Computed values

compound  system  theory  remark  log₁₀(k_−1/s⁻¹), reverse step, per site with θ = 1 for each reacting adsorbate, T = 300 °C
bimolecular surface reaction of Al(CH₃)₃ and RuF₅ adsorbates to Al(CH₃)₃F and RuF₄ adsorbates on the (0001) face of ruthenium  -  harmonic transition-state theory on optB88-vdW//rev-vdW-DF2  the same calculation in rev-vdW-DF2 missed its lab check on barriers; a bond is so stretched that an adsorbate may be little more than its pieces; a pose with a barely broken bond is lower; a lower path, on which other bonds change too, may exist; the barrier may be far too high, as the top wasn't joined to the reactant; no saddle, as the path falls straight to the products; further bonds break past the saddle  -7.0
the reaction SiCl2* → SiCl* + Cl* on Si-terminated Mo3Si(110) precovered with 14.8 Si per nm²  1.35 nm² cell  harmonic transition-state theory on optB88-vdW//rev-vdW-DF2  the same calculation in rev-vdW-DF2 missed its lab check on clean surfaces' barriers; the surface itself rearranges; the layer rearranges into a higher form than its reference, and a lower one may exist; the layer has a lower arrangement that the search missed  6.1